First-principles data

| Crystal | Symmetry | Method | Result |
|---|---|---|---|
| RbAcW2O8 | C2/m | DFT-r2SCAN | Vzz(Rb) -3.04 ×10²¹ V/m²; η of the EFG at Rb 0.61; Rb quadrupolar coupling magnitude 9.82 MHz; highest Rb NQR frequency 5.20 MHz; Vzz(Ac) 10.7 ×10²¹ V/m²; η of the EFG at Ac 0.90 |
| Yb3SbIBr2 | P4/mmm | r2SCAN+rVV10 | Vzz(Sb) -2.68 ×10²¹ V/m²; η of the EFG at Sb 0.00; Sb quadrupolar coupling magnitude 35.1 MHz; highest Sb NQR frequency 10.5 MHz; Vzz(I) -15.6 ×10²¹ V/m²; η of the EFG at I 0.00 |
| Np2SnF11 | Ibam | r2SCAN+U | Vzz(Sn) 5.65 ×10²¹ V/m²; η of the EFG at Sn 0.02 |
| Cs2Pd(N3)4 | P2_1/c | DFT-r2SCAN | Vzz(Cs) 4.30 ×10²¹ V/m²; η of the EFG at Cs 0.71; Cs quadrupolar coupling magnitude 0.357 MHz; highest Cs NQR frequency 0.072 MHz |